Computed values

When BAs:O (F-43m, [O] = 2.3×10²¹ cm⁻³, 6.25% of the As sublattice) (periodically arranged neutral dopants, cell fixed to the undoped r2SCAN one, site point group mm2, spin-orbit interaction omitted) is calculated with LAK on r2SCAN geometries (remark: not checked against measurements; the valence band edge is ill-defined), the shift on doping of the fourth-lowest level into which the valence band edge splits (majority spin) is 1.080 eV and the spectral weight of the fourth-lowest level into which the valence band edge splits (majority spin) is 15 %.
We ran HSE06 on r2SCAN geometries on an In atom (bonded to 5 O and 1 H; to 5 O without the defect; 2.00 Å from the defect) at an O vacancy with one H 4.1 Å away (charge +1; as H on metal; the missing O was bonded to 4 In; the metals nearest to the vacant site are In at 2.2 Å, In at 2.3 Å, In at 2.5 Å, In at 2.7 Å and Zn at 2.9 Å) in amorphous In-Zn-O with In:Zn = 5:1 (remark: such values missed their lab check, which had only other elements; a learned potential made the glass) and found that its quadrupole coupling C_Q of ¹¹⁵In is -64 MHz.
We ran PBEsol on HSE06 geometries on N_i in indium gallium zinc oxide (InGaZnO4) in P2/m (Ga and Zn ordered in rows, charge 0, spin 1/2, about Cs symmetry, nucleus: Ga with 1 N at 1.91 Å and 4 O at 1.93 to 1.94 Å, 1.91 Å from the atom with the most spin) (remark: the isotropic part lacks core polarization) and found that its isotropic ⁶⁹Ga hyperfine coupling a is -111 MHz and its axial ⁶⁹Ga hyperfine coupling b (A∥ = a + 2b) is 2.39 MHz.
We ran r2SCAN molecular dynamics on one impact of a neutral 50 eV Ar atom on (100)-oriented silicon with 13.5 × 10¹⁴ fluorine atoms/cm² added to its bare p(2×2) asymmetric-dimer surface (incident at 55° from the normal, on a line that passes 1.98 Å from F 1.0 Å above the top and 0.81 Å from F 0.9 Å above the top, slab at 0 K, at the moment of the greatest force on the projectile) (remark: the slab is thin for this impact; one trajectory, not a mean) and found that its depth of the projectile (below the host's highest atom, negative above it) is -1.61 Å.
When the interstitial-interstitial N–O complex in cobalt metal (Co) in Fm-3m (periodic simulation cell of 108 sites) is calculated with r²SCAN, the N-O distance (in the most stable configuration found) is 2.54 Å.
When Nb_Ga in luzonite Ga3AlAs4 (chemically ordered alloy) is calculated with r²SCAN, the Bader charge of the Nb atom (defect charge +2) is 1.48 e, the Bader charge of the Nb atom (defect charge +1) is 1.38 e and the Bader charge of the Nb atom (defect charge 0) is 1.24 e.
When an O atom (neighbours Ga at 1.86 Å (which has 4 O), Ga at 1.86 Å (4 O), Ga at 1.93 Å (4 O)) in Ga2O3 (amorphous) (no defects, quench #6) is calculated with HSE06 ΔSCF on r2SCAN geometries (remark: not checked against measurements; a learned potential made the glass), the core-level O 1s binding-energy shift (relative to its element's mean in the defect-free film) is 0.65 eV.
When an B interstitial at the coincidence-lattice interface between tetragonal-phase MoSi2(110) and Ti(0001) (0.71 nm² of interface per solute atom, supercell with 4:9 surface cells, rotation angle 0.1°, in-plane strains in Ti of 2.8% and 2.5%) is calculated with RPBE (remark: the same calculation in r2SCAN missed its lab check; an idealized interface, with no sites tried inside the Ti; a lower, rearranged form isn't counted; the conductor would break within itself first), the Rice-Wang change in the work of separation per solute atom (negative if embrittling) (solute on the Ti fracture surface) is -0.23 eV.
When an O atom (bonded to 1 In and 2 Ga; 2.94 Å from the defect) at interstitial H (charge -1; as a hydroxyl; nearest metals Ga at 2.3 Å, Ga at 2.8 Å, Ga at 2.8 Å, Ga at 2.8 Å and Ga at 3.2 Å) in amorphous In-Ga-O with In:Ga = 1:5 is calculated with LAK on r2SCAN geometries (remark: such values missed their lab check; a learned potential made the glass; the structure isn't a minimum in HSE06; metals trap two of the electrons, and in HSE06 such forms are almost never as stable as charge +1), the quadrupole coupling C_Q of ¹⁷O is 5.72 MHz.
We ran LAK on r2SCAN geometries on an O atom (bonded to 1 Ga and 2 Zn; 3.46 Å from the defect) at an O vacancy (charge 0; the missing O was bonded to 4 Zn; nearest metals Zn at 1.5 Å, Zn at 1.6 Å, Zn at 1.9 Å, Zn at 2.2 Å and Zn at 3.1 Å) in amorphous Ga-Zn-O with Ga:Zn = 1:2 (remark: such values missed their lab check; a learned potential made the glass) and found that its quadrupole coupling C_Q of ¹⁷O is 4.70 MHz.
When ScCp3 adsorbed on Al/Sc-terminated Al3Sc(111) precovered with 10.3 Sc per nm² (in-plane cell area 2.03 nm²) is calculated with rev-vdW-DF2 (remark: an adsorbed state may be short-lived; it may split as it lands), the net Bader charge on the adsorbate is -5.64 e, the work function change on adsorption is -0.34 eV and the highest harmonic wavenumber of the adsorbate is 3144 cm-1.
When S grain boundary diffusion along the Σ9 (221)[1-10] symmetric tilt boundary in fcc Rh is calculated with r²SCAN (remark: this method missed its lab check; may depend on the cell's width), the migration barrier of the S interstitial or interstitialcy (along [11-4]) is 3.11 eV.
When the aqueous hydrolysis of the silicon model compound SiH2(SiH3)-SiH3 at the Si-Si bond (2 additional explicit water molecules, pure water, direct pathway without an adduct, not the lowest path found) is calculated with ωB97M-V/C-PCM//B3LYP-D4 (remark: this method missed its lab check; rough, as a constrained structure stands in for a saddle), the Gibbs energy barrier at 25 °C (largest rise from the reactants or any minimum reached first) is 170.7 kJ/mol.
We ran PBEsol ΔSCF on r2SCAN+rVV10 geometries on a surface Zn atom (bonded to 3 O, and to N of the adsorbate; 1.0 Å below the adsorbate-free surface's top heavy atom) beside the adsorbed product of the step O-H* + Ta(NMe2)5 → O-Ta(NMe2)4* + HNMe2 on hydroxylated (0001) slab of wurtzite ZnO (bridging OH: 5.6 nm⁻²) (at a coverage of 0.92/nm²) (remark: its lab check passed, but had no case like this; the slab has an unscreened polarization field; the slab's own field lowers the top's lines by roughly 0.2 eV against the substrate's; its calibration, in a metal, may not carry over; the product may have lower forms) and found that its core-level Zn 2p3/2 binding energy (from the vacuum level of the adsorbate-free surface, calibrated to one measured line) is 1024.06 eV.
When Be on Si's site next to Ga on Si's site in 4H-SiC in P63mc (4H polytype, charge 0, spin 1/2, on the hexagonal site of Si and the hexagonal site of Si, about C1 symmetry, nucleus: C with 3 Si at 1.85 to 1.87 Å and 1 Be at 1.89 Å, with the most spin) is calculated with r2SCAN on HSE06 geometries (remark: not fully relaxed; probably depends on the cell's size), the net spin on the atom (in its Voronoi cell) is 0.122 electrons.
When ZrO2 + 12.5 at.% Ce (cation basis), orthorhombic Pbca, antipolar (in-plane cell vectors of the polar phase's (111) plane scaled by 0% biaxial strain, own orientation of lowest energy, one special quasi-random Zr28Ce4O64 cell) is calculated with r²SCAN (remark: not checked against measurements), the shortest edge of the pseudocubic cell is 5.115 Å, the middle edge of the pseudocubic cell is 5.156 Å and the longest edge of the pseudocubic cell is 5.309 Å.
We ran optB86b-vdW on a bilayer of PtSSe (Se-Pt-S from the bottom) on GaS midway between AbbA BaC and AbbA CbA stacking (sites lettered from the bottom, anions in capitals, strained to a common lattice) (remark: not checked against measurements; sensitive to the choice of valence shells) and found that its energy relative to AbbA BaC stacking is 14.21 meV per unit cell and its interlayer spacing between the facing atomic planes is 3.247 Å.
When a Zr_Si-H_i pair in quartz (silicon dioxide) in P3221 (μ_tot(q = +1) = 0 μB, μ_tot(q = 0) = 1 μB) is calculated with DD-r2SCAN (remark: one charge is never the lowest (negative U)), the mass-weighted displacement ΔQ between the charge states (+1/0) is 4.19 amu^½ Å and the largest displacement of an atom between the charge states (+1/0) is 0.43 Å.
When Cl_i in MgZnO2 in Pmc21 (chemically ordered alloy) is calculated with r²SCAN (remark: the guest may have taken a host atom's site), the distance from the Cl atom to its nearest neighbour, Zn (charge +1) is 2.36 Å, the distance from the Cl atom to its nearest neighbour, Zn (charge 0) is 2.35 Å and the distance from the Cl atom to its nearest neighbour, Zn (charge -1) is 2.32 Å.
We ran LAK on r2SCAN geometries on an O atom (bonded to 3 In at 2.06 to 2.14 Å) in amorphous In-Ga-O with In:Ga = 1:1 (no defects, quench #8) (remark: such values missed their lab check; a learned potential made the glass) and found that its quadrupole coupling C_Q of ¹⁷O is 5.59 MHz.
We ran r2SCAN+rVV10 on an isolated Pt adatom at the B-type step (triangular microfacet) on Al(111) (remark: the adatom is metastable, as it's lower once it enters or rearranges the surface) and found that its energy at the step's foot relative to the terrace is -1.191 eV.
We ran r²SCAN on an O atom (bonded to 2 In, 1 Ga and 1 Zn; 3.57 Å from the defect) at an O vacancy (charge +2; the missing O was bonded to 1 In, 1 Ga and 1 Zn; nearest metals In at 2.3 Å, Zn at 2.7 Å, Zn at 2.7 Å, Ga at 3.2 Å and Ga at 3.4 Å) in amorphous In-Ga-Zn oxide (In:Ga:Zn = 4:2:3) (remark: not checked against measurements; a learned potential made the glass; includes a lasting rearrangement of the glass; without the cell's charged background, about 0.2 eV higher per unit of positive charge; with the core hole its sign may differ) and found that its initial-state O 1s binding-energy shift (relative to its element's mean in the defect-free film) is -0.09 eV and its initial-state O 1s binding-energy shift (relative to the same atom without the defect) is -0.22 eV.
When the ligand transfer F* + BCl3 → Cl* + BFCl2, which hands Cl to a top Sc atom (originally bonded to 5 F; already with 1 Cl in place of as many F) on ScF3(100) (5-fold-coordinated site) (surface area of 1.62 nm² per cell) is calculated with ωB97M-V//r2SCAN+rVV10 (remark: r2SCAN+rVV10 missed its lab check on barriers; a higher saddle may lie on the way; a lower path may exist; other bonds change too; the barrier may be largely the molecule's release from another site; the product has a lower form; the saddle covers only part of the step; the saddle may be that of another motion), the overall barrier (largest rise from any state to a later one, desorption included) is 1.48 eV.
We ran LAK on r2SCAN geometries on an O atom (bonded to 3 In and 1 Zn; 2.81 Å from the defect) at an O vacancy (charge +2; the missing O was bonded to 2 In and 2 Zn; nearest metals Zn at 2.3 Å, In at 2.3 Å, In at 2.4 Å, Zn at 2.9 Å and Zn at 3.2 Å) in amorphous In-Ga-Zn-O (In:Ga:Zn = 1:1:2) (remark: such values missed their lab check; a learned potential made the glass; includes a lasting rearrangement of the glass) and found that its quadrupole coupling C_Q of ¹⁷O is 1.84 MHz.